{"formula": "gallium orthoniobate", "sg": "Cmmm, orthorhombic", "case": "(010) slab, 10.0 Å thin film", "xc": "PBE", "remark": "doubtful: it includes the strain energy of another functional's geometry", "γ_surf [J/m^2]": 0.22}
{"formula": "NbSiAs", "sg": "P4/nmm", "case": "(100) surface, 7.0 Å film", "xc": "LDA", "remark": "doubtful: it includes the strain energy of another functional's geometry", "γ_surf [J/m^2]": 2.21}
{"formula": "SiGe", "sg": "Pmma, orthorhombic", "case": "aluminum incorporated on the silicon sublattice, 1-in-16 replacement", "xc": "PET-OMat-S (machine-learned potential)", "substitutional energy [eV]": 0.34}
{"formula": "Cu-Au compound CuAu7", "sg": "Fm-3m, cubic", "xc": "MACE-MPA-0 (machine-learned potential)", "formation energy [eV atom⁻¹]": 0.01}